Relaxed structures from a DFT study of Ti on Ga's site at the As core of the 30° Shockley partial in GaAs (F-43m)

They can include metastable forms and reference structures, such as a clean host or a free molecule. Learned potentials proposed many of the starting structures, and made any amorphous part.

The defect in the dipole's cell (As288Ga287Ti, charge +1), relaxed in r2SCAN:
576
Lattice="21.4436 -19.6645 0.9696 20.3312 19.6645 -0.8532 0 0 16.0337" pbc="T T T"
As 12.496 9.403 -0.359
Ga 28.731 10.208 -0.31
As 17.2 6.13 -0.19
As 24.156 6.116 -0.162
Ga 19.519 6.937 -0.159
Ga 26.462 6.93 -0.216
As 19.492 9.393 -0.172
As 26.431 9.379 -0.224
Ga 14.828 10.21 -0.237
Ga 21.808 10.204 -0.167
As 14.852 12.673 -0.209
Ga 24.125 13.478 -0.157
As 21.812 12.661 -0.13
Ga 17.18 13.482 -0.141
As 24.155 15.933 -0.071
As 17.241 15.94 -0.05
Ga 19.566 16.77 -0.027
Ga 12.991 -2.929 0.221
Ga 26.861 -2.865 0.233
As 29.298 -6.942 0.406
Ga 10.739 -6.324 0.408
As 10.764 -3.921 0.37
As 31.643 -3.589 0.393
Ga 31.624 -6.072 0.496
As 8.402 -7.03 0.563
Ga 6.127 -2.886 0.728
Ga 33.997 -2.81 0.857
As 6.325 -0.448 1.132
As 41.195 -0.431 1.113
Ga 4.038 0.381 1.067
Ga 38.915 0.416 1.171
As 34.165 -0.368 1.285
As 4.242 2.846 1.252
Ga 6.605 3.611 1.368
As 6.664 6.088 1.438
Ga 34.492 3.751 1.503
As 34.53 6.193 1.53
Ga 8.997 6.917 1.576
Ga 11.33 10.248 1.619
As 9.638 -0.663 1.723
As 11.434 2.788 1.701
As 32.195 2.991 1.672
As 13.694 6.124 1.721
Ga 29.913 6.991 1.662
As 29.898 9.427 1.676
Ga 13.748 3.664 1.795
Ga 27.683 3.673 1.845
As 27.626 6.128 1.782
Ga 16.02 6.939 1.8
Ga 22.997 6.929 1.843
As 16 9.397 1.779
As 22.963 9.381 1.831
Ga 18.323 10.205 1.829
Ga 25.274 10.191 1.789
As 25.269 12.637 1.822
As 30.043 -0.413 1.949
As 25.385 2.85 1.905
As 18.444 2.854 1.897
Ga 20.753 3.666 1.91
As 20.685 6.119 1.852
As 18.332 12.663 1.866
Ga 20.65 13.476 1.88
Ga 22.998 16.76 1.946
As 16.321 -0.422 2.046
As 23.218 -0.426 2.039
Ga 11.821 0.358 1.992
Ga 18.604 0.403 2.032
Ga 25.519 0.396 2.003
As 20.687 15.933 1.969
As 18.733 -16.787 2.217
Ga 21.051 -15.96 2.194
Ga 21.105 -6.144 2.25
As 14.136 -3.72 2.233
As 21.043 -3.689 2.173
Ga 16.422 -2.876 2.169
Ga 23.358 -2.879 2.184
As 21.117 -13.505 2.266
Ga 16.504 -12.668 2.308
Ga 23.443 -12.696 2.291
As 16.506 -10.218 2.321
As 23.46 -10.238 2.303
Ga 18.816 -9.407 2.285
As 18.791 -6.954 2.254
As 25.775 -6.975 2.317
Ga 14.17 -6.17 2.304
As 28.052 -3.686 2.282
Ga 9.602 -3.058 2.327
Ga 30.372 -2.826 2.319
Ga 11.89 -9.468 2.426
Ga 25.79 -9.438 2.365
As 11.885 -7.038 2.42
Ga 28.097 -6.143 2.383
Ga 32.168 0.651 2.38
As 30.454 -10.269 2.495
As 32.792 -6.939 2.535
Ga 7.252 -6.233 2.587
As 7.279 -3.807 2.642
Ga 35.131 -6.154 2.753
As 35.186 -3.694 2.843
Ga 37.538 -2.893 2.933
As 2.785 -0.443 2.993
Ga 0.517 0.422 3.039
As 37.781 -0.438 3.158
Ti 7.771 0.236 3.29
Ga 35.499 0.368 3.258
As 7.846 2.751 3.412
As 35.618 2.857 3.462
As 10.18 6.075 3.606
Ga 33.383 6.997 3.556
As 12.499 9.407 3.649
Ga 10.226 3.594 3.663
Ga 31.089 3.846 3.686
As 31.056 6.261 3.673
Ga 12.506 6.933 3.701
Ga 28.741 10.217 3.704
As 14.947 2.855 3.833
As 28.846 2.857 3.838
As 17.197 6.125 3.818
As 24.163 6.119 3.846
Ga 19.515 6.93 3.849
Ga 26.468 6.942 3.791
As 19.485 9.384 3.835
As 26.436 9.391 3.784
Ga 14.829 10.218 3.772
Ga 21.799 10.189 3.839
As 14.845 12.682 3.802
Ga 24.104 13.439 3.84
As 21.92 2.849 3.927
Ga 17.263 3.671 3.882
Ga 24.223 3.665 3.903
As 21.793 12.64 3.873
Ga 17.175 13.485 3.874
As 24.108 15.881 3.913
Ga 15.136 0.408 4.017
Ga 22.057 0.396 4.034
Ga 28.914 0.376 3.974
As 17.227 15.943 3.973
Ga 19.552 16.772 3.99
As 12.86 -0.445 4.059
As 19.76 -0.419 4.05
As 26.629 -0.427 4.051
As 22.197 -16.788 4.196
Ga 17.58 -15.962 4.234
Ga 24.544 -15.975 4.226
As 17.575 -3.688 4.187
As 24.533 -3.699 4.214
Ga 12.966 -2.897 4.219
Ga 19.878 -2.872 4.167
As 17.646 -13.504 4.3
As 24.602 -13.518 4.3
Ga 19.958 -12.685 4.273
As 19.972 -10.228 4.29
Ga 15.352 -9.409 4.335
Ga 22.291 -9.417 4.298
As 15.328 -6.96 4.311
As 22.271 -6.961 4.266
Ga 24.593 -6.155 4.299
Ga 17.632 -6.141 4.259
Ga 26.851 -2.872 4.25
Ga 26.95 -12.746 4.403
As 26.968 -10.268 4.384
As 13.05 -10.232 4.424
As 29.301 -6.944 4.412
Ga 10.706 -6.21 4.41
As 10.698 -3.77 4.365
As 31.658 -3.589 4.397
Ga 29.292 -9.42 4.473
Ga 31.629 -6.073 4.501
As 8.398 -7.007 4.581
Ga 6.073 -2.985 4.645
As 6.095 -0.567 4.76
Ga 34.035 -2.849 4.853
Ga 32.251 0.647 4.864
Ga 3.911 0.418 5.017
As 41.145 -0.427 5.147
Ga 38.859 0.414 5.216
As 34.374 -0.435 5.285
As 4.267 2.846 5.262
Ga 6.667 3.555 5.435
Ga 34.512 3.755 5.482
As 6.678 6.055 5.452
As 34.54 6.195 5.54
As 9.262 -0.484 5.645
As 32.231 2.973 5.637
Ga 9.004 6.915 5.582
Ga 11.332 10.251 5.627
As 11.43 2.813 5.725
As 13.696 6.128 5.731
Ga 29.91 7.008 5.704
As 29.896 9.444 5.701
Ga 13.747 3.666 5.805
Ga 27.676 3.682 5.824
As 27.623 6.138 5.791
Ga 16.021 6.941 5.807
Ga 22.998 6.932 5.85
As 16.003 9.4 5.786
As 22.965 9.385 5.839
Ga 18.327 10.205 5.837
Ga 25.276 10.199 5.8
As 25.265 12.649 5.829
As 30.241 -0.357 5.945
As 18.44 2.857 5.908
As 25.38 2.852 5.914
Ga 20.751 3.666 5.92
As 20.686 6.12 5.861
As 18.338 12.662 5.873
Ga 20.656 13.477 5.888
Ga 23.016 16.758 5.949
As 16.285 -0.415 6.042
Ga 11.551 0.35 5.965
Ga 18.581 0.405 6.033
Ga 25.484 0.397 6.041
As 20.701 15.935 5.974
As 23.194 -0.427 6.066
As 18.721 -16.788 6.228
Ga 21.04 -15.959 6.202
As 14.108 -3.693 6.239
As 21.04 -3.69 6.189
Ga 16.402 -2.868 6.176
Ga 23.353 -2.88 6.197
As 21.112 -13.503 6.273
Ga 16.51 -12.664 6.317
Ga 23.437 -12.688 6.294
As 16.509 -10.214 6.335
As 23.461 -10.23 6.307
Ga 18.818 -9.405 6.297
As 18.791 -6.952 6.27
As 25.784 -6.962 6.318
Ga 14.158 -6.145 6.311
Ga 21.104 -6.144 6.262
As 28.078 -3.666 6.286
Ga 9.472 -2.861 6.296
Ga 30.402 -2.79 6.318
Ga 11.878 -9.424 6.432
Ga 25.792 -9.424 6.361
As 11.86 -6.981 6.412
Ga 28.11 -6.129 6.387
As 30.456 -10.27 6.5
As 32.79 -6.936 6.545
Ga 7.232 -6.176 6.596
As 7.211 -3.732 6.65
Ga 35.129 -6.151 6.773
As 35.173 -3.69 6.879
Ga 37.52 -2.88 6.956
As 2.802 -0.44 6.996
Ga 0.538 0.421 7.038
As 37.702 -0.419 7.216
Ga 35.407 0.441 7.344
As 7.907 2.801 7.493
As 35.603 2.9 7.481
As 10.2 6.122 7.621
Ga 33.377 7 7.561
Ga 8.2 0.331 7.704
Ga 10.224 3.659 7.67
Ga 31.092 3.729 7.674
As 31.077 6.181 7.671
Ga 12.52 6.96 7.71
As 12.51 9.427 7.658
Ga 28.729 10.252 7.707
As 14.938 2.861 7.845
As 28.82 2.882 7.836
As 17.197 6.13 7.828
Ga 26.465 6.943 7.802
As 19.491 9.393 7.845
As 26.435 9.397 7.794
Ga 14.84 10.224 7.78
Ga 21.808 10.204 7.848
As 14.859 12.684 7.809
Ga 24.121 13.478 7.848
Ga 29.002 0.437 7.909
As 21.918 2.849 7.938
Ga 17.256 3.674 7.891
Ga 24.223 3.669 7.913
As 24.158 6.123 7.857
Ga 19.517 6.936 7.858
As 21.809 12.661 7.884
Ga 17.187 13.488 7.879
As 24.144 15.932 7.931
As 12.771 -0.417 8.02
As 26.702 -0.414 8.027
Ga 15.071 0.408 8.002
As 17.248 15.945 7.971
Ga 19.576 16.774 7.999
As 19.723 -0.418 8.064
Ga 22.027 0.395 8.052
As 22.198 -16.786 8.194
Ga 17.582 -15.959 8.249
Ga 24.536 -15.96 8.222
As 17.555 -3.682 8.196
As 24.546 -3.693 8.219
Ga 12.919 -2.862 8.219
Ga 19.862 -2.872 8.176
As 17.648 -13.501 8.31
As 24.601 -13.505 8.297
Ga 19.961 -12.685 8.283
As 19.978 -10.228 8.298
Ga 15.342 -9.403 8.343
Ga 22.296 -9.416 8.305
As 15.311 -6.951 8.318
As 22.279 -6.959 8.273
Ga 24.601 -6.15 8.303
Ga 17.62 -6.137 8.268
As 10.63 -3.692 8.317
Ga 26.865 -2.864 8.25
Ga 26.944 -12.713 8.382
As 13.034 -10.214 8.428
As 26.965 -10.245 8.378
As 29.3 -6.942 8.421
Ga 10.682 -6.141 8.4
As 31.645 -3.589 8.41
Ga 29.295 -9.417 8.478
Ga 31.627 -6.071 8.512
As 8.385 -6.972 8.579
Ga 6.105 -2.876 8.712
Ga 33.999 -2.812 8.877
As 6.21 -0.424 8.949
Ga 3.967 0.453 8.985
As 41.199 -0.427 9.154
Ga 38.918 0.413 9.201
As 34.171 -0.371 9.31
As 4.261 2.894 9.253
Ga 6.638 3.691 9.39
As 6.66 6.148 9.438
Ga 34.496 3.747 9.519
As 34.536 6.189 9.545
Ga 9.005 6.937 9.592
Ga 11.337 10.258 9.638
As 11.442 2.846 9.728
As 32.198 2.989 9.688
As 13.702 6.144 9.742
Ga 29.915 7.008 9.676
As 29.892 9.451 9.688
Ga 13.753 3.688 9.822
As 27.629 6.138 9.798
Ga 16.026 6.95 9.82
As 16.008 9.408 9.798
As 22.965 9.389 9.849
Ga 18.331 10.214 9.847
Ga 25.275 10.207 9.807
As 25.266 12.659 9.838
As 9.402 -0.441 9.867
As 18.43 2.855 9.917
As 25.388 2.853 9.921
Ga 20.745 3.664 9.928
Ga 27.686 3.68 9.861
As 20.682 6.12 9.871
Ga 22.995 6.934 9.861
As 18.345 12.674 9.885
Ga 20.665 13.489 9.9
As 30.048 -0.413 9.965
Ga 11.65 0.41 10.036
Ga 18.532 0.402 10.043
Ga 25.524 0.399 10.018
As 20.718 15.948 9.991
Ga 23.036 16.782 9.966
As 16.215 -0.409 10.052
As 23.223 -0.426 10.052
As 18.734 -16.788 10.233
Ga 21.049 -15.959 10.208
As 14.07 -3.677 10.239
As 21.045 -3.69 10.189
Ga 16.373 -2.861 10.182
Ga 23.36 -2.88 10.2
As 21.118 -13.504 10.281
Ga 16.508 -12.668 10.325
Ga 23.441 -12.689 10.302
As 16.51 -10.218 10.335
As 23.461 -10.233 10.316
Ga 18.821 -9.408 10.301
As 18.794 -6.954 10.27
As 25.777 -6.967 10.327
Ga 14.138 -6.131 10.317
Ga 21.108 -6.145 10.266
As 28.056 -3.685 10.298
Ga 9.484 -2.856 10.328
Ga 30.375 -2.825 10.335
Ga 11.864 -9.386 10.434
Ga 25.789 -9.426 10.368
As 11.827 -6.927 10.418
Ga 28.1 -6.142 10.397
Ga 32.173 0.65 10.397
As 30.461 -10.252 10.513
As 32.797 -6.931 10.553
Ga 7.236 -6.18 10.611
As 7.233 -3.739 10.67
Ga 35.137 -6.149 10.773
As 35.192 -3.69 10.862
Ga 37.546 -2.891 10.955
As 2.871 -0.417 11.003
Ga 7.428 0.403 11.021
Ga 0.578 0.417 11.066
As 37.792 -0.438 11.189
Ga 35.509 0.365 11.281
As 7.778 2.834 11.405
As 35.624 2.854 11.478
As 10.17 6.076 11.631
Ga 33.381 7.007 11.555
Ga 10.164 3.588 11.659
Ga 31.092 3.848 11.698
As 31.057 6.263 11.682
Ga 12.497 6.933 11.721
As 12.5 9.409 11.669
Ga 28.74 10.233 11.716
As 17.196 6.126 11.839
Ga 26.469 6.949 11.807
As 26.436 9.401 11.801
Ga 14.83 10.22 11.79
As 14.851 12.685 11.82
As 21.919 2.849 11.941
As 14.934 2.857 11.858
As 28.848 2.859 11.852
Ga 17.255 3.67 11.906
Ga 24.223 3.666 11.918
As 24.163 6.122 11.862
Ga 19.515 6.935 11.868
As 19.493 9.393 11.853
Ga 21.809 10.207 11.858
As 21.817 12.665 11.894
Ga 17.183 13.489 11.892
Ga 24.13 13.484 11.863
As 24.17 15.941 11.946
As 19.748 -0.42 12.038
Ga 22.05 0.394 12.037
Ga 28.919 0.377 11.989
As 17.243 15.948 11.992
Ga 19.573 16.777 12.011
As 12.721 -0.425 12.127
As 26.633 -0.427 12.065
Ga 15.041 0.405 12.055
As 22.201 -16.785 12.205
Ga 24.536 -15.958 12.229
As 17.561 -3.686 12.184
As 24.537 -3.701 12.229
Ga 19.868 -2.873 12.174
Ga 17.586 -15.964 12.252
As 17.651 -13.506 12.316
As 24.602 -13.502 12.311
Ga 19.963 -12.688 12.291
As 19.977 -10.23 12.306
Ga 15.35 -9.403 12.341
Ga 22.296 -9.419 12.315
As 15.319 -6.954 12.306
As 22.275 -6.963 12.282
Ga 24.597 -6.157 12.316
Ga 17.626 -6.139 12.265
Ga 12.916 -2.872 12.251
Ga 26.854 -2.873 12.266
Ga 26.936 -12.689 12.396
As 13.044 -10.216 12.406
As 26.962 -10.227 12.393
As 29.303 -6.935 12.43
Ga 10.663 -6.107 12.437
As 10.603 -3.63 12.4
As 31.66 -3.585 12.415
Ga 29.296 -9.408 12.49
Ga 31.632 -6.068 12.519
As 8.385 -6.985 12.596
Ga 6.154 -2.907 12.74
Ga 34.036 -2.847 12.87
Ga 32.25 0.65 12.881
As 6.335 -0.454 13.016
Ga 4.051 0.414 13.029
As 41.192 -0.424 13.174
Ga 38.894 0.413 13.237
As 34.372 -0.434 13.302
As 4.249 2.872 13.265
Ga 6.599 3.685 13.38
As 6.654 6.141 13.443
Ga 34.514 3.757 13.491
As 34.54 6.197 13.541
Ga 8.998 6.928 13.599
Ga 11.332 10.254 13.646
As 11.388 2.788 13.743
As 32.231 2.975 13.652
Ga 29.91 7.001 13.713
As 29.896 9.435 13.706
Ga 13.725 3.648 13.828
Ga 27.676 3.679 13.838
As 13.682 6.113 13.752
As 27.623 6.135 13.804
Ga 16.012 6.933 13.826
As 16 9.394 13.804
Ga 25.273 10.196 13.819
As 25.38 2.85 13.928
As 18.444 2.855 13.923
Ga 20.754 3.666 13.936
As 20.686 6.12 13.877
Ga 22.998 6.931 13.866
As 22.964 9.385 13.857
Ga 18.326 10.205 13.854
As 25.261 12.646 13.854
As 18.345 12.664 13.891
Ga 20.665 13.484 13.907
As 16.307 -0.422 14.024
As 30.241 -0.355 13.963
Ga 18.597 0.402 14.027
As 20.722 15.942 13.995
Ga 23.042 16.777 13.977
As 23.194 -0.431 14.069
Ga 25.484 0.395 14.051
As 18.73 -16.787 14.246
Ga 21.05 -15.962 14.221
As 14.113 -3.711 14.23
As 21.039 -3.692 14.195
Ga 16.405 -2.875 14.181
Ga 23.353 -2.883 14.209
Ga 11.623 0.369 14.209
As 21.117 -13.505 14.292
Ga 16.511 -12.665 14.327
Ga 23.442 -12.69 14.316
As 16.509 -10.215 14.34
As 23.463 -10.231 14.328
Ga 18.819 -9.407 14.309
As 18.79 -6.954 14.276
As 25.784 -6.96 14.341
Ga 14.161 -6.162 14.316
Ga 21.104 -6.146 14.274
As 28.078 -3.664 14.304
Ga 30.402 -2.789 14.335
Ga 11.88 -9.441 14.419
Ga 25.791 -9.423 14.388
As 11.863 -7.001 14.383
Ga 28.11 -6.127 14.407
As 30.457 -10.26 14.52
Ga 9.527 -3.007 14.548
As 32.791 -6.934 14.563
Ga 7.233 -6.212 14.632
As 7.228 -3.775 14.721
Ga 35.129 -6.15 14.79
As 35.174 -3.689 14.894
Ga 37.521 -2.879 14.968
As 2.904 -0.427 15.027
Ga 0.611 0.413 15.064
Ga 7.352 0.396 15.119
As 9.54 -0.635 15.218
As 37.705 -0.417 15.222
Ga 35.407 0.447 15.356
As 7.771 2.827 15.389
As 35.603 2.906 15.495
As 10.164 6.071 15.638
Ga 33.379 6.987 15.565
Ga 10.162 3.587 15.68
Ga 31.09 3.726 15.688
As 31.075 6.176 15.684
Ga 12.493 6.928 15.729
Ga 28.997 0.435 15.926
As 14.953 2.85 15.859
As 28.817 2.88 15.852
Ga 17.265 3.677 15.907
Ga 24.224 3.664 15.928
As 26.696 -0.415 16.043
Ga 15.229 0.409 16.036
As 21.921 2.845 15.952
As 12.991 -0.469 16.076
As 19.742 -0.421 16.063
Ga 22.038 0.391 16.059
As 22.204 -16.789 16.217
Ga 24.538 -15.973 16.247
As 17.568 -3.691 16.198
As 24.542 -3.694 16.236
Ga 19.872 -2.874 16.185
Ga 17.585 -15.957 16.264
As 17.646 -13.499 16.326
As 24.603 -13.515 16.323
Ga 19.961 -12.685 16.3
As 19.976 -10.227 16.315
Ga 22.295 -9.417 16.325
As 15.32 -6.966 16.322
As 22.276 -6.96 16.29
Ga 24.599 -6.153 16.326
Ga 17.626 -6.145 16.277
Ga 26.941 -12.72 16.418
As 26.964 -10.251 16.409
As 13.037 -10.233 16.423
Ga 15.345 -9.417 16.353
Ga 29.292 -9.418 16.499
